| Crystal | Symmetry | Case | measured | Functional | Remark | Result |
|---|---|---|---|---|---|---|
| AtBa4Cl3H4 | I4mm, tetragonal | - | - | r2SCAN | - | mean clamped-ion dielectric constant 3.617; orientationally averaged refractive index in the long-wavelength limit 1.902; Δn (ne − no) -0.021 |
| Ca2LaNbO6 | R3 | -2% biaxial strain in the (0001) plane | - | GAM | - | mean clamped-ion dielectric constant 4.442; orientationally averaged refractive index in the long-wavelength limit 2.107; Δn (ne − no) -0.032 |
| GeMg4O8Zn2 | I4/mmm, tetragonal | - | - | r2SCAN+D3(BJ)-ATM | - | mean clamped-ion dielectric constant 3.397; orientationally averaged refractive index in the long-wavelength limit 1.843; Δn (ne − no) 0.005 |
| Al2NbO8Ta | Immm, orthorhombic | - | - | AM05 | - | mean clamped-ion dielectric constant 4.919; orientationally averaged refractive index in the long-wavelength limit 2.218 |
| BiGe2Mg2P3 | C2, monoclinic | - | - | HLE16 | doubtful | mean clamped-ion dielectric constant 9.679; orientationally averaged refractive index in the long-wavelength limit 3.111 |
| Bi4O7 | P-1, triclinic | - | - | PBEsol | doubtful | mean clamped-ion dielectric constant 7.168; orientationally averaged refractive index in the long-wavelength limit 2.677 |
| Al4BaS4Se4Sr | C222, orthorhombic | - | - | PBEsol | - | mean clamped-ion dielectric constant 5.134; orientationally averaged refractive index in the long-wavelength limit 2.266 |
| Fr2KBr3 | P-3m1 | - | - | PBEsol | - | mean clamped-ion dielectric constant 2.752; orientationally averaged refractive index in the long-wavelength limit 1.659; Δn (ne − no) 0.011 |
| Ga3Hf2Ir3Mg3Ti | Imm2, orthorhombic | +3.6% biaxial (001) strain at constant perpendicular cell length | - | r2SCAN | doubtful | mean clamped-ion dielectric constant 19.63; orientationally averaged refractive index in the long-wavelength limit 4.430 |
| Li2ThGeSe2S2 | P2/m | - | - | PBEsol | doubtful | mean clamped-ion dielectric constant 8.582; orientationally averaged refractive index in the long-wavelength limit 2.930 |
| BaF6Pb | R-3, rhombohedral | - | - | BLYP | - | mean clamped-ion dielectric constant 2.635; orientationally averaged refractive index in the long-wavelength limit 1.623; Δn (ne − no) 0.060 |
| CaGa2O4 | Fd-3m, cubic | - | CaGa2O4 (phase not stated): refractive index = 1.751 (at 589 nm, least principal value) | PBEsol | - | mean clamped-ion dielectric constant 3.944; orientation-averaged phonon thermal conductivity at room temperature 6.956 W/(m·K); isotopically pure lattice thermal conductivity κ_pure at room temperature, averaged over x, y and z 6.979 W/(m·K); orientationally averaged refractive index in the long-wavelength limit 1.986; Δn (ne − no) 0.000 |
| BrI3PbRb2 | Immm, orthorhombic | - | - | r2SCAN | - | mean clamped-ion dielectric constant 3.731; orientationally averaged refractive index in the long-wavelength limit 1.932 |
| F6Tl2Zr | P-3m1, trigonal | - | - | PBEsol | - | mean clamped-ion dielectric constant 3.074; orientationally averaged refractive index in the long-wavelength limit 1.753; Δn (ne − no) -0.039 |
| cubic double perovskite Ba2O6WZn | - | - | - | LDA | - | mean clamped-ion dielectric constant 4.998; orientationally averaged refractive index in the long-wavelength limit 2.236; Δn (ne − no) 0.000 |
| AuCl2IK4 | P2/m, monoclinic | - | - | r2SCAN | - | mean clamped-ion dielectric constant 2.777; orientationally averaged refractive index in the long-wavelength limit 1.666 |
| Mg2Cd2Se3S | Pmm2 | - | - | PBEsol | doubtful | mean clamped-ion dielectric constant 8.574; orientationally averaged refractive index in the long-wavelength limit 2.928 |
| Mg2PbS4Sn | P2/m, monoclinic | - | - | PBEsol | doubtful | mean clamped-ion dielectric constant 9.669; orientation-averaged phonon thermal conductivity at room temperature 1.880 W/(m·K); isotopically pure lattice thermal conductivity κ_pure at room temperature, averaged over x, y and z 1.886 W/(m·K); orientationally averaged refractive index in the long-wavelength limit 3.110 |
| ordered Sn0.25Ge0.75O2 | Immm, orthorhombic | - | - | r2SCAN+D3(BJ) | - | mean clamped-ion dielectric constant 4.098; orientationally averaged refractive index in the long-wavelength limit 2.024 |
| S2SnSr | P2_1/m, monoclinic | - | - | r2SCAN | doubtful | mean clamped-ion dielectric constant 8.088; orientationally averaged refractive index in the long-wavelength limit 2.844 |
| FKRb2Te | P4/mmm, tetragonal | - | - | r2SCAN | - | mean clamped-ion dielectric constant 3.403; orientationally averaged refractive index in the long-wavelength limit 1.845; Δn (ne − no) -0.004 |
| Au2Bi2CsK3 | Pm, monoclinic | - | - | r2SCAN | doubtful | mean clamped-ion dielectric constant 7.692; orientationally averaged refractive index in the long-wavelength limit 2.773 |
| In2S2SnTe3 | P1, triclinic | - | - | PBEsol | doubtful | mean clamped-ion dielectric constant 9.793; orientationally averaged refractive index in the long-wavelength limit 3.130 |
| In2S2Se2Zn | P1, triclinic | - | - | PBEsol | doubtful | mean clamped-ion dielectric constant 7.313; orientationally averaged refractive index in the long-wavelength limit 2.704 |